Within HSE06+D3, N (C222$_{1}$) (at 2 GPa) (remark: doubtful: two programs disagree under rVV10) is found to have a lowest optical phonon at the zone centre (negative if imaginary) of 46.10 cm⁻¹.
intermetallic V$_{2}$Co$_{3}$Ni (Cmmm) (at 10 GPa) was studied in MS-PBEl, where its density of states within about 0.2 eV of the Fermi level equals 1.096 states/eV per atom.
Within MACE-MPA-0 (machine-learned potential), TiTa$_{2}$Si$_{3}$C$_{6}$ (P3m1) (+1.2% shear strain between [0001] and [11-20]) is found to have a lowest optical phonon at the zone centre (negative if imaginary) of 47.37 cm⁻¹.
Li2Te (P4/nmm) was studied in DD-r2SCANH, where its theoretical smallest direct gap equals 3.742 eV.
Within PBEsol, indium gallium aluminum phosphide (InGa$_{2}$Al$_{2}$P$_{5}$) (I$\bar{4}$m2) is found to have a volume of 21.2 Å³/atom.
palladium tin fluoride (PdSnF$_{6}$) (R$\bar{3}$m) was studied in HSE06, where its theoretical smallest direct gap equals 2.417 eV and its hole mass (harmonic mean over directions) equals 1.573 m_e.
CsCl-type RbI (Pm-3m) was studied in LDA, where its energy relative to the rocksalt structure equals -0.48 meV/atom.
Within PBEsol, Sr$_{4}$Sb$_{2}$O (I4mm) (-1% uniaxial strain along [001]) is found to have a lowest optical phonon at the zone centre (negative if imaginary) of 41.83 cm⁻¹.
GeBi4Te7 (P-3m1) (+1.5% shear strain between [1-100] and [0001]) was studied in GFN1-xTB (tight binding), where its lowest optical phonon at the zone centre (negative if imaginary) equals -154.7 cm⁻¹.
Within HSE06, AlZnPS (R3m) (+1% biaxial strain in the (10-10) plane) is found to have a theoretical smallest direct gap of 3.015 eV.
AlIn$_{4}$PAs$_{4}$ (Imm2) was studied in PBEsol, where its volume equals 26.4 Å³/atom.
Within LDA, Pt2AgAu5 (I4/mmm) (-3% uniaxial strain along [110], other dimensions held) is found to have a density of states within about 0.2 eV of the Fermi level of 0.428 states/eV per atom.